When Ag₂Cs₂S₄Ti (C222) is calculated with LDA, the hole effective mass (harmonic mean over directions) is 0.795 m₀.
When Ca₂CdO₃ (Immm) is calculated with PBEsol, the hole effective mass (harmonic mean over directions) is 1.100 m₀, the arithmetic mean of the Voigt and Reuss shear moduli is 66.37 GPa, the Young's modulus (Voigt–Reuss–Hill average) is 168.8 GPa, the Poisson's ratio (Hill) is 0.272 and the v_L (polycrystal) is 6.520 km s⁻¹.
We ran r2SCAN+D3(BJ) on AlLiSe₄Zn₂ (I-4) and found that its hole effective mass (harmonic mean over directions) is 0.442 m₀.
When AsCa₂K₂P (P4mm) is calculated with LDA, the hole effective mass (harmonic mean over directions) is 1.001 m₀.
We ran mTASK on LiSbF₆ (lithium antimony hexafluoride) (Fm-3m) (remark: doubtful) and found that its hole effective mass (harmonic mean over directions) is 3.372 m₀.
We ran r2SCAN on Ga₄SSe₃Te₂ (Cm) and found that its hole effective mass (harmonic mean over directions) is 0.508 m₀, its highest zone-center phonon frequency of the computed cell is 340.3 1/cm and its Ga₂Se₂Te–Ga₂S₂Te mixing energy (I41md endmembers as reference) is 0.625 meV atom⁻¹.
When Cs₄S₅Se (Cm) is calculated with TM, the hole effective mass (harmonic mean over directions) is 2.763 m₀.
When AsSb₃Se₂Te₄ (R3m) is calculated with r2SCAN+D3(BJ) (remark: doubtful: the gap is so narrow that the bands may be inverted), the hole effective mass (harmonic mean over directions) is 0.170 m₀.
When B₂Cs₂O₆Zr (R-3m) is calculated with r2SCAN (remark: doubtful), the hole effective mass (harmonic mean over directions) is 1.765 m₀.
We ran PBEsol on Lu₂Ge₂O₇ (lutetium digermanate) (C2/m) (remark: doubtful) and found that its hole effective mass (harmonic mean over directions) is 2.652 m₀.
We ran vdW-DF2 on Br₃F₂HI₃Sc₃ (Cm) (remark: doubtful) and found that its hole effective mass (harmonic mean over directions) is 0.757 m₀.
We ran HSE06 on O₈Sb₂Sr₃ (R-3m) (remark: doubtful) and found that its hole effective mass (harmonic mean over directions) is 3.214 m₀.